Simulation summary

compound  space group  case  functional  result  experiment
Mg$_{2}$VO$_{4}$  #11  -  DFT (r2SCAN)  mass density 3.75 g/cc; E$_{compound}$ − E$_{competing}$ phases 131 meV/atom; cohesion energy 5.51 eV/atom; density of states at the Fermi level 0.22 per eV per atom  Mg2VO4 (spinel, Fd-3m): density 3.66 g/cm³ (X-ray density)
FeCoAl$_{2}$  #123  -  DFT (PBEsol)  mass density 6.16 g/cc; E$_{compound}$ − E$_{competing}$ phases 4 meV/atom; density of states at the Fermi level 0.76 per eV per atom  -
YGe$_{3}$N$_{5}$  #33  -  DFT (r2SCAN)  mass density 5.45 g/cc; E$_{compound}$ − E$_{competing}$ phases 107 meV/atom; cohesion energy 4.87 eV/atom  -
Sr2TaP2  P42/mnm  -  DFT (r2SCAN)  mass density 5.14 g/cc; E$_{compound}$ − E$_{competing}$ phases 249 meV/atom; cohesion energy 4.55 eV/atom; density of states at the Fermi level 0.29 per eV per atom  -
Fe8Ti3O16  I-42d  -  r2SCAN+U  mass density 4.56 g/cc; E$_{compound}$ − E$_{competing}$ phases 118 meV/atom  -
Ag$_{4}$P$_{3}$  #11  -  r2SCAN+rVV10  mass density 6.82 g/cc; E$_{compound}$ − E$_{competing}$ phases 55 meV/atom; cohesion energy 3.30 eV/atom; density of states at the Fermi level 0.17 per eV per atom  -
Fe$_{21}$Pd$_{7}$N$_{6}$  #148  -  DFT (r2SCAN)  mass density 8.46 g/cc; E$_{compound}$ − E$_{competing}$ phases 14 meV/atom; cohesion energy 4.70 eV/atom; density of states at the Fermi level 0.62 per eV per atom  -
MgC  #11  -  r2SCAN+rVV10  mass density 1.96 g/cc; E$_{compound}$ − E$_{competing}$ phases 50 meV/atom; cohesion energy 4.71 eV/atom; density of states at the Fermi level 0.20 per eV per atom  -
CaCSbF  #6  -  DFT (r2SCAN)  mass density 4.26 g/cc; E$_{compound}$ − E$_{competing}$ phases 77 meV/atom; cohesion energy 5.07 eV/atom; density of states at the Fermi level 0.12 per eV per atom  -
scandium sesquisulfide  #70  -  DFT (r2SCAN)  mass density 2.89 g/cc; E$_{compound}$ − E$_{competing}$ phases -126 meV/atom; cohesion energy 5.58 eV/atom  density 2.96 g/cm³ (orthorhombic, powder, x-ray diffraction), cohesive energy 5.71 eV per atom (heats of formation)
c-hafnium(IV) nitride  -  nonmagnetic calculation  DFT (r2SCAN)  mass density 13.02 g/cc; cohesion energy 7.25 eV/atom  Hf3N4 (cubic (c-Hf3N4), I-43d): density 13.06 g/cm³
CaSc$_{2}$Si$_{2}$  #64  -  DFT (r2SCAN)  mass density 2.85 g/cc; E$_{compound}$ − E$_{competing}$ phases 40 meV/atom; cohesion energy 4.60 eV/atom; density of states at the Fermi level 0.20 per eV per atom  -
MnSi2B2O8  P-31c  -  r2SCAN+U  mass density 3.33 g/cc; E$_{compound}$ − E$_{competing}$ phases 28 meV/atom  -
ZnIn$_{2}$GeN$_{4}$  #33  -  DFT (r2SCAN)  mass density 6.60 g/cc; E$_{compound}$ − E$_{competing}$ phases 17 meV/atom; cohesion energy 3.86 eV/atom  -
Zr2Ir3Pt3  Pmmm  -  DFT (PBEsol)  mass density 17.98 g/cc; E$_{compound}$ − E$_{competing}$ phases 11 meV/atom; density of states at the Fermi level 0.48 per eV per atom  -
La$_{2}$WO$_{5}$  #129  -  DFT (r2SCAN)  mass density 7.60 g/cc; E$_{compound}$ − E$_{competing}$ phases 286 meV/atom; cohesion energy 6.70 eV/atom  -